When Sr3Al2WO9 (strontium aluminum tungsten oxide) (space group P-3m1) (at T = 300 K) is calculated with r2SCAN, the 50% thermal conductivity accumulation frequency at 100 nm grain size is 132 cm-1 and the 90% thermal conductivity accumulation frequency at 100 nm grain size is 371 cm-1.
We ran r2SCAN on KSrB3H12 (space group Pna2_1) and found that its static dielectric constant is 6.8.
We ran PBEsol with spin–orbit coupling on ordered Hf0.5Zr0.5Al2 (space group F-43m) and found that its energy below which phonons contribute half of the electrical resistivity at 77 K is 17 meV.
When Pd2GeO6 (space group C2/m) is calculated with r2SCAN+rVV10, the root-mean-square displacement of palladium atoms along a at 298 K is 0.073 angstrom, the u_rms(Pd) along b at 298 K is 0.049 angstrom, the root-mean-square displacement of palladium along the c axis at 298 K is 0.078 angstrom, the root-mean-square displacement of germanium atoms along a at 298 K is 0.078 angstrom, the u_rms(Ge) along b at 298 K is 0.054 angstrom and the root-mean-square displacement of germanium along the c axis at 298 K is 0.088 angstrom.
We ran HSE06 with spin–orbit coupling on Bi2SeS2 (space group Immm) and found that its S_undoped(300 K) is 39 μV K⁻¹, its S_undoped(600 K) is -21 μV K⁻¹ and its S_undoped(900 K) is -57 μV K⁻¹.
We ran HSE06 with spin–orbit coupling on As2SeS2 (space group P21/c) and found that its ratio of electrical conductivity to relaxation time along the highest-conductivity axis at 900 K without doping is 0.00018 ×10¹⁸ per Ω m s, its undoped electrical conductivity over relaxation time along the second principal axis at 900 K is 8.8e-05 ×10¹⁸ per Ω m s and its undoped electrical conductivity over relaxation time along the third principal axis at 900 K is 6.5e-05 ×10¹⁸ per Ω m s.
We ran r2SCAN+rVV10 on rock-salt LaSb (remark: may be too low, without LO-TO splitting) and found that its ω_max is 163 cm-1.
When Th3P4-type La3Te4 is calculated with r2SCAN, the superconducting gap Δ is 0.76 meV, the relative variation of the superconducting energy gap Δ is 21 %, the London penetration depth λL is 130 nm, the coherence length is 32 nm, the phonon-enhanced Sommerfeld coefficient is 32 mJ/(K² mol of formula units) and the N(EF) for both spins is 1.03 per eV per atom.
Experimentally, GaSb (phase not stated) has a zone-centre LO phonon of 29.8 meV (single crystal, 4 K, optical reflectivity). We ran r2SCAN+rVV10 and r2SCAN on wurtzite GaSb (space group P63mc) and found that its vibrational frequency with the highest IR intensity is 227 cm-1, its IIR of the strongest band is 112 km/mol, its total IR intensity is 178 km/mol and its largest ωLO among the polar modes is 235 cm-1.
We ran r2SCAN on Cu2Cr3HfSe8 (copper chromium hafnium selenide) (space group R-3m) (at T = 300 K) (remark: metallic, and in good metals electrons carry most of the heat; the lattice part leaves out scattering by electrons, so may be too high) and found that its lattice contribution to the thermal conductivity along a within one grain of size 100 nm is 2.7 W/mK, its grain-interior phonon thermal conductivity parallel to b at 100 nm grain size is 2.7 W/mK and its c-axis lattice thermal conductivity of a single 100 nm grain is 2.1 W/mK.
We ran r2SCAN on GdY3O6 (gadolinium yttrium oxide) (space group C2) (at T = 300 K) and found that its force from third-order IFCs as % of that from second-order IFCs at classical thermal displacements is 14, its four-phonon percentage of the total scattering rate of heat-carrying phonons is 2 and its 100 × κC/(κP + κC) is 6.
When InSiTe (space group R-3m) (at T = 600 K) is calculated with r2SCAN+rVV10, the κ-weighted median phonon group velocity for transport along the most conductive direction is 1.6 km s⁻¹ and the median lifetime of heat-carrying phonons along the direction of highest thermal conductivity is 24 ps.
We ran r2SCAN on BaErCuS3 (barium erbium copper sulfide) (space group Cmcm) and found that its ω_max is 324 cm-1, its average phonon wavenumber is 169 cm-1, its θD (from mean phonon frequency) is 325 K, its largest phonon band gap is 39 cm-1, its zero-point energy is 31.5 meV per atom and its isochoric specific heat capacity (298 K) is 0.301 J/(g K).
We ran r2SCAN+rVV10 on BaZnCl4 (barium zinc chloride) (space group Pnna) and found that its Ba phonon band center is 84 cm-1, its Zn phonon band center is 152 cm-1 and its Cl phonon band center is 159 cm-1.
We ran r2SCAN on ilmenite-type LiAsO3 (at T = 300 K) and found that its force from third-order IFCs as % of that from second-order IFCs at classical thermal displacements is 11, its four-phonon percentage of the total scattering rate of heat-carrying phonons is 6 and its 100 × κC/(κP + κC) is 2.
We ran r2SCAN+rVV10 on Sr3GeO (space group Pnma) (at 600 K) and found that its median free path of the heat carriers is 2.9 nm, its median group velocity of heat-carrying phonons is 2.0 km s⁻¹ and its median τph (heat carriers) is 1.8 ps.
We ran r2SCAN with spin–orbit coupling on holes in protoenstatite (MgSiO3) and found that its thermoelectric power at 900 K and a carrier density of 1e+18 cm⁻³ is 788 μV K⁻¹, its thermoelectric power at 900 K and a carrier density of 1e+19 cm⁻³ is 590 μV K⁻¹, its thermoelectric power at 900 K and a carrier density of 1e+20 cm⁻³ is 391 μV K⁻¹ and its thermoelectric power at 900 K and a carrier density of 1e+21 cm⁻³ is 191 μV K⁻¹.
When CoNiSi4 (cobalt nickel silicide) (space group P4/mmm) (at T = 600 K) is calculated with r2SCAN, the median free path of the heat carriers is 14 nm, the median group velocity of heat-carrying phonons is 4.0 km s⁻¹ and the median τph (heat carriers) is 3.6 ps.
We ran r2SCAN+rVV10 on CdCu2SiTe2Se2 (space group Fmm2) (at T = 300 K) and found that its median free path of the heat carriers is 99 nm, its median group velocity of heat-carrying phonons is 1.9 km s⁻¹ and its median τph (heat carriers) is 43 ps.
When holes in YAgCr2O8 (space group I-4) is calculated with r2SCAN with spin–orbit coupling (remark: The undoped crystal's own electrons and holes change the coefficient by 10 μV/K or more up to 10¹⁸ per cm³ at 900 K, and the second set's often at heavier doping and lower temperature too. Those values hang on the gap, and on giving electrons and holes the same relaxation time. r2SCAN usually makes a gap too narrow. HSE06 gives these bands a gap of 2.37 eV; The holes are so heavy that they may hop rather than move in bands, which the calculation assumes), the thermoelectric power at room temperature and a carrier density of 1e+18 cm⁻³ is 757 μV K⁻¹, the thermoelectric power at room temperature and a carrier density of 1e+19 cm⁻³ is 559 μV K⁻¹, the thermoelectric power at room temperature and a carrier density of 1e+20 cm⁻³ is 361 μV K⁻¹ and the thermoelectric power at room temperature and a carrier density of 1e+21 cm⁻³ is 169 μV K⁻¹.
We ran HSE06 with spin–orbit coupling on negative charge carriers (e⁻) in InCl (indium chloride) (space group Cmcm) and found that its thermoelectric power at room temperature and a carrier density of 1e+18 cm⁻³ is -466 μV K⁻¹, its thermoelectric power at room temperature and a carrier density of 1e+19 cm⁻³ is -272 μV K⁻¹, its thermoelectric power at room temperature and a carrier density of 1e+20 cm⁻³ is -107 μV K⁻¹ and its thermoelectric power at room temperature and a carrier density of 1e+21 cm⁻³ is -29 μV K⁻¹.
When Zr2Pt2AlSb (space group I-42d) is calculated with r2SCAN, the refractive index for light polarized perpendicular to the c axis is 3.975 and the refractive index for polarisation parallel to the c-axis is 3.994.
We ran r2SCAN on NbCuSi2 (niobium copper silicide) (space group P4/nmm) and found that its Drude plasma energy is 2.3 eV, its ⟨v_F²⟩^(1/2) is 0.40 ×10⁶ m/s, its N(EF) for both spins is 0.17 per eV per atom, its EPC constant λ is 0.13, its transport electron-phonon coupling constant is 0.14 and its energy below which phonons contribute 50% of the transport coupling constant λtr is 38 meV.
When ZrTi2O6 (srilankite, Pbcn) is measured, the density is 4.77 g/cm³. We ran r2SCAN on ZrTi2O6 (zirconium titanium oxide) (space group Cm) and found that its E_hull is 45 meV per atom, its cohesion energy is 6.99 eV/atom and its mass per unit volume is 4.52 g/cc.
We ran r2SCAN and r2SCAN+rVV10 on Ca2CdAs2 (calcium cadmium arsenide) (space group Cmc2_1) and found that its largest linear electro-optic coefficient is 2.97 pm/V, its maximum n³r is 79.4 pm/V and its maximum electro-optic figure of merit n³r/ε (ε along the field) is 4.44 pm/V.
We ran r2SCAN on Th2O9P2 (space group Cmce) and found that its root-mean-square displacement of oxygen atoms along a at 298 K is 0.124 angstrom, its u_rms(O) along b at 298 K is 0.113 angstrom and its root-mean-square displacement of oxygen along the c axis at 298 K is 0.110 angstrom.
When Heusler SnHfRu2 is calculated with r2SCAN, the average phonon wavenumber is 168 cm-1, the θD (from mean phonon frequency) is 322 K, the largest phonon band gap is 0 cm-1, the zero-point energy is 31.2 meV per atom and the isochoric specific heat capacity (298 K) is 0.189 J/(g K).
We ran r2SCAN+rVV10 on Ag2BaSiSe2S2 (space group C2) and found that its ω_max is 541 cm-1, its highest zone-centre LO frequency is 541 cm-1, its average phonon wavenumber is 169 cm-1, its θD (from mean phonon frequency) is 325 K, its largest phonon band gap is 92 cm-1 and its zero-point energy is 31.5 meV per atom.
We ran r2SCAN on ScInIrO6 (scandium indium iridium oxide) (space group P-31c) (remark: without LO-TO splitting) and found that its ω_max(Γ) is 723 cm-1.
When holes in Ba-Ca-Sn compound BaCaSn (space group Pnma) is calculated with HSE06 with spin–orbit coupling, the thermoelectric power at 600 K and a carrier density of 1e+18 cm⁻³ is 456 μV K⁻¹, the thermoelectric power at 600 K and a carrier density of 1e+19 cm⁻³ is 425 μV K⁻¹, the thermoelectric power at 600 K and a carrier density of 1e+20 cm⁻³ is 234 μV K⁻¹ and the thermoelectric power at 600 K and a carrier density of 1e+21 cm⁻³ is 82 μV K⁻¹.
When Ga2CuAgTe2Se2 (space group C2) is calculated with r2SCAN with spin–orbit coupling (remark: The undoped crystal's own electrons and holes change the coefficient by 10 μV/K or more up to 10¹⁸ per cm³ at 600 K and up to 10¹⁹ at 900 K, and the second set's often at heavier doping and lower temperature too. Those values, of which some even have their sign reversed, hang on the gap, and on giving electrons and holes the same relaxation time. r2SCAN usually makes a gap too narrow. HSE06 gives these bands a gap of 1.07 eV), the intrinsic thermopower at room temperature with a scattering rate proportional to the density of states is -851 μV K⁻¹, the intrinsic thermopower at 600 K with a scattering rate proportional to the density of states is -420 μV K⁻¹ and the intrinsic thermopower at 900 K with a scattering rate proportional to the density of states is -270 μV K⁻¹.
We ran r2SCAN on V3Ga2N (vanadium gallium nitride) (space group P4_132) (remark: without LO-TO splitting) and found that its ω_max(Γ) is 609 cm-1.